First-principles data

Q: What does DFT-PBEsol give for Al₅In₆GeP₁₀Sb₂ (space group #8) (far configuration)?
A: The N(E) within ~0.4 eV of E_F is 0.139 states/eV per atom.

Q: What does DFT-HSE06 give for the InIr₂Mg (110) surface (space group #225) (thickness t = 4.5 Å)?
A: The work function Φ is 3.65 eV.

Task: estimate the DFT-r2SCAN result for the neutral O vacancy in AlYCO (space group #186) (32-atom supercell, referenced to the pure elements).
Answer: formation energy E_f 6.55 eV

Q: What does DFT-r2SCAN give for the CuGe₂As₃ (100) surface (space group #44) (thickness t = 4.0 Å)?
A: The nearest-neighbor distance averaged over all atoms is 2.357 Å, the geometric slab thickness excluding atomic radii is 2.777 Å and the minimum interatomic distance is 2.340 Å.

Task: estimate the DFT-HSE06 result for the NbNaK₂O₄ (100) surface (space group #82) (thickness t = 14.3 Å).
Answer: computed minimum direct energy gap 4.666 eV

Q: What does DFT-r2SCAN give for a (001) surface slab of Al₂NiTi (with a thickness of about 12 Å, orientation given in the ordered crystal's own axes)?
A: The computed energy gap is 0.00 eV.

Task: estimate the DFT (LDA) result for V substituting for Ge (6-fold site) in CaGe2O5 (space group Pbam) (1 in 8) (remark: doubtful: it includes the strain energy of another functional's geometry).
Answer: substitutional energy -1.72 eV

Q: What does DFT-HSE06 give for MoTiGe₂Si₂ (space group #22)?
A: The cell volume per atom is 14.4 Å³ per atom.

Task: estimate the DFT-HSE06 result for Au₃Y₂La₃ (space group #71) (remark: doubtful: it includes the strain energy of another functional's geometry).
Answer: enthalpy of formation -0.61 eV/atom

Task: estimate the DFT (LDA) result for K on the Ce site in ceria (CeO₂) (space group #225) (1-in-8 replacement).
Answer: total magnetization of the cell 3 μ_B and maximum atom-resolved spin moment 0.177 μ_B

Task: estimate the SG4 result for a nanosheet of ordered GeS₀.₅Te₀.₅ (space group #26) (number of layers: 1).
Answer: computed minimum direct energy gap 1.066 eV

Q: What does r²SCAN+rVV10 give for the Pt₃Si (100) surface (space group #62) (thickness t = 13.8 Å)?
A: The work function Φ is 5.12 eV.